Computed values

compound	space group	case	method	remark	result
clean α-Al₂O₃(0001)	-	surface Al atom (bonded to 5 O; 1.5 Å below the adsorbate-free surface's top heavy atom) beside intact adsorbed dicobalt hexacarbonyl tert-butylacetylene, θ = 0.73 nm⁻²	HSE06 ΔSCF on r2SCAN+rVV10 geometries	its lab check passed, but had no case like this; its calibration, in a metal, may not carry over; a bond of the surface opens	core-level Al 2p3/2 binding energy (from the vacuum level of the adsorbate-free surface, calibrated to one measured line) 78.67 eV
surface reaction RhCl(CO)₂(ads) → Rh(CO)₂(ads) + Cl(ads) on Al/Rh-terminated RhAl(110) with 15.8 Rh adatoms per nm²	-	A = 1.01 nm²	r2SCAN+rVV10//rev-vdW-DF2	the same calculation in rev-vdW-DF2 missed its lab check on clean surfaces' barriers	energy of the transition state relative to the gas-phase reactant -4.50 eV
monoclinic ZrO₂	-	Ge_Zr–Fᵢ complex, charge 0, spin 1/2, about C1 symmetry, nucleus: O with 1 O at 2.07 Å and 3 Zr at 2.10 to 2.16 Å, 2.07 Å from the atom with the most spin	DFT-HSE06	a lower, rearranged state exists	principal ¹⁷O hyperfine value (smallest in size) 7.17 MHz; principal ¹⁷O hyperfine value (middle in size) 7.59 MHz; principal ¹⁷O hyperfine value (largest in size) -174 MHz; core-polarization part of the isotropic ¹⁷O hyperfine coupling 52.6 MHz
O_i in a-In-Ga-O (In:Ga = 2:1)	-	at a site where it rests at charge 0 as a peroxide ion, with O bonded to Ga at 2.14 Å, In at 2.24 Å, In at 2.44 Å, and O bonded to Ga at 2.05 Å, In at 2.23 Å, In at 2.40 Å, In at 2.63 Å	HISS	a learned potential made the glass; not checked against measurements, and a related check on crystals missed; a single hole may be bound too weakly; one site in one model; a lower form of another sort isn't counted	transition level below conduction band (0/-1) 1.61 eV; transition level above valence band (0/-1) 1.86 eV
porous organosilica glass (SiCOH) with Me/Si = 2/3 (simulation cell: Si₂₇C₁₈O₄₅H₅₄)	-	reaction Si-O + H2S → Si-SH + H-O of one molecule with one Si-O bond, at the saddle point for breaking one 1.61 Å bond between the attacked Si (bonded to 4 O) and the leaving O (bonded to 2 Si, bond angle 146°), selected for its low transition state	r2SCAN+rVV10	the glass is a bond-switching model	distance from the attacked Si to the leaving O 1.87 Å; distance from the attacked Si to the molecule's S 2.43 Å; distance from the molecule's S to the transferred H 2.01 Å; distance from the leaving O to the transferred H 1.02 Å
AlN(0001), with three F for every four top Al atoms	-	surface Al atom (bonded to 3 N; 2.0 Å below the adsorbate-free surface's top heavy atom) beside intact adsorbed SiH2Cl2, coverage 1.00 per nm²	HSE06 ΔSCF on r2SCAN+rVV10 geometries	its lab check passed, but had no case like this; the slab has an unscreened polarization field; the slab's own field lowers the top's lines by roughly 0.55 eV against the substrate's; its calibration, in a metal, may not carry over; at best metastable, as a reacted form is lower; a bond of the surface opens	core-level Al 2p3/2 binding energy (from the vacuum level of the adsorbate-free surface, calibrated to one measured line) 80.81 eV
Ga₂O₃ in the amorphous phase	-	O atom (bonded to 3 Ga; 2.67 Å from the defect) at an O vacancy holding one H (charge +1; as H on metal; the missing O was bonded to 3 Ga; nearest metals Ga at 2.0 Å, Ga at 2.0 Å, Ga at 2.2 Å, Ga at 3.1 Å and Ga at 3.3 Å)	HSE06 on r2SCAN geometries	such values missed their lab check; a learned potential made the glass	quadrupole coupling C_Q of ¹⁷O 4.74 MHz
amorphous InZnO_x (In/Zn = 5/1)	-	O atom (bonded to 4 In; 2.84 Å from the defect) at an O vacancy holding two H (charge +2; as one H on metal and a hydroxyl; the missing O was bonded to 2 In and 1 Zn; nearest metals Zn at 1.8 Å, In at 2.2 Å, In at 2.5 Å, In at 3.4 Å and In at 3.4 Å)	HSE06 on r2SCAN geometries	such values missed their lab check; a learned potential made the glass	quadrupole coupling C_Q of ¹⁷O 2.59 MHz
bare Co(0001) following chlorine adsorption, 4.8 × 10¹⁴ cm⁻² Cl added	-	cell area 0.63 nm²	r2SCAN+rVV10	this method missed its lab check on level shifts	work function 5.09 eV; change in work function from the unmodified surface 0.02 eV
MgO	-	Sc_Mg–V_O complex, net charge 0, spin state S = 1/2, defect symmetry ~C2v	r2SCAN on HSE06 geometries	-	net spin on all the Mg atoms 0.19 electrons; net spin on all the O atoms 0.16 electrons; net spin on all the Sc atoms 0.65 electrons
reaction N2H4* → 2 NH2* on Rh(211) precovered with 1.7 hfac per nm²	-	1.78 nm² cell, hfac: hexafluoroacetylacetonate	rev-vdW-DF2	this method missed its lab check on clean surfaces' barriers; the layer has a lower arrangement that the search missed; the search may have missed a lower arrangement of the layer; the clean surface's cell may differ in width	energy of the transition state less that on the clean surface, both relative to the gas -0.39 eV
splitting of surface-bound CH₃OH into surface-bound CH₂OH and H on the iridium (111) surface already carrying 1.9 cyclopentadienyl ligands per square nanometer	-	A = 1.61 nm²	RPBE//rev-vdW-DF2	not checked against measurements; the layer has a lower arrangement that the search missed	reaction energy (each species adsorbed separately) 0.25 eV
NbC	Fm3̄m	stretched along [110], otherwise unconstrained	DFT-PBEsol	the same calculation in r2SCAN missed its lab check; in r2SCAN an instability sets in before the peak	ideal tensile strength (first peak of the true stress) 62.8 GPa
amorphous InGaO_x (In/Ga = 1/2)	-	In atom (bonded to 5 O and 1 H; to 7 O without the defect; 2.25 Å from the defect) at interstitial H (charge -1; as H on metal; nearest metals In at 1.7 Å, In at 2.3 Å, Ga at 3.0 Å, In at 3.1 Å and Ga at 3.1 Å)	DFT-r2SCAN	not checked against measurements; a learned potential made the glass; usually not the lowest form at this charge; without the cell's charged background, about 0.2 eV higher per unit of positive charge; with the core hole its sign may differ	initial-state In 1s binding-energy shift (relative to its element's mean in the defect-free film) 0.31 eV; initial-state In 1s binding-energy shift (relative to the same atom without the defect) 0.13 eV
zinc blende Si₀.₅Ge₀.₅	-	Mnᵢ center, an ordered alloy, charge +2, spin 5/2, about Td symmetry, nucleus: Si with 4 Ge at 2.40 Å, 4.63 Å from the atom with the most spin, mean of 12 alike	DD-PBE0 on HSE06 geometries	-	net spin on the atom (in its Voronoi cell) 0.008 electrons
gas-phase ligand-exchange reaction Ti(CH₃)Cl₃ + SiH₂I₂ → Ti(CH₃)Cl₂I + SiH₂ClI	-	-	transition-state theory with Eckart tunneling on ωB97M-V//ωB97X-D3(BJ)	not checked against measurements	log10 of the reaction probability per collision (100 °C, high-pressure limit) -19.6; log10 of the reaction probability per collision (200 °C, high-pressure limit) -16.7; log10 of the reaction probability per collision (300 °C, high-pressure limit) -14.8; log10 of the reaction probability per collision (400 °C, high-pressure limit) -13.5
the reaction Si2H6* + F* → SiH3SiH2* + HF* on Si-terminated C54-TiSi2(111) precovered with 15.4 F per nm²	-	1.36 nm² cell	rev-vdW-DF2	this method missed its lab check on clean surfaces' barriers; the surface itself rearranges; the layer rearranges into a lower form than its reference; it may split as it lands; an adsorbed state may be short-lived; the layer has a lower arrangement that the search missed; may include a further rebuilding of the surface	activation barrier from the separately adsorbed reactants 2.20 eV
amorphous InZnO_x (In/Zn = 1/3)	-	O atom (bonded to 4 Zn; to 1 In and 3 Zn without the defect; 3.24 Å from the defect) at an O vacancy (charge +2; the missing O was bonded to 3 In and 1 Zn; nearest metals In at 2.0 Å, Zn at 2.3 Å, In at 2.4 Å, In at 2.7 Å and In at 3.5 Å)	HSE06 on r2SCAN geometries	such values missed their lab check; a learned potential made the glass; includes a lasting rearrangement of the glass	quadrupole coupling C_Q of ¹⁷O 4.52 MHz
SiH₄ adsorbed on the N(CH₃)₂-precovered Si-terminated TaSi₂(101̄2) surface (3.9 N(CH₃)₂/nm²)	-	A = 1.53 nm²	r2SCAN+rVV10//rev-vdW-DF2	the same calculation in rev-vdW-DF2 missed its lab check on clean surfaces; the layer rearranges into a higher form than its reference, and a lower one may exist	adsorption energy (negative if bound) -0.36 eV
reaction Al(Me-amd)I* → Al(Me-amd)* + I* on Al/Cu-terminated η2-CuAl(001) (axes b < c < a)	-	Me-amd: N,N'-dimethylacetamidinate	harmonic transition-state theory on RPBE//rev-vdW-DF2	the saddle has no imaginary mode on a rigid slab	log10 of the forward rate constant in s⁻¹ (200 °C) 4.5; log10 of the forward rate constant in s⁻¹ (300 °C) 5.9; log10 of the forward rate constant in s⁻¹ (400 °C) 6.9; log10 of the backward rate constant in s⁻¹ (300 °C, per site at unit coverages) 12.0
Cu	Fm3̄m	interstitial H paired with Ir substituting for Cu, 108-site cell, d_pair = 3.20 Å, 3 host neighbors in common, CN(H–Cu) = 6	DFT-r2SCAN	-	change in the relaxation volume on pairing -0.1 Å³; largest displacement of a host atom 0.05 Å; Bader charge of Ir -0.69 e; shortest Ir-Cu distance 2.55 Å; displacement of Ir off the lattice site 0.04 Å; Bader charge of H -0.27 e
amorphous GaZnO_x (Ga/Zn = 2/1)	-	O atom (bonded to 1 Ga and 2 Zn; 2.68 Å from the defect) at an O vacancy with one H 3.4 Å away (charge +1; as H on metal; the missing O was bonded to 2 Ga and 1 Zn; the metals nearest to the vacant site are Ga at 1.7 Å, Ga at 2.0 Å, Zn at 2.1 Å, Ga at 3.3 Å and Zn at 3.4 Å)	DFT-r2SCAN	not checked against measurements; a learned potential made the glass; without the cell's charged background, about 0.2 eV higher per unit of positive charge; with the core hole its sign may differ	initial-state O 1s binding-energy shift (relative to its element's mean in the defect-free film) -0.52 eV; initial-state O 1s binding-energy shift (relative to the same atom without the defect) -0.10 eV
N₂O* → N₂* + O* on Ru(0001) at a DMPD precoverage of 1.3 nm⁻²	-	1.59 nm² cell, dmpd: 2,4-dimethylpentadienyl	rev-vdW-DF2	not checked against measurements	reaction energy (each species adsorbed separately) -2.53 eV
initially bare amorphous InGaZnO4, then modified (added HBr: 3.4 per nm²)	-	recoil ejection of Br from the surface, kick along the outward normal to the Br atom, which has 1 Br-In bond to the surface and is outermost, 1.16 nm² cell at 0 K	RPBE on r2SCAN geometries	not checked against measurements; a learned potential made the glass	frozen-atom removal energy (to take neutral Br far away with every atom frozen) 3.18 eV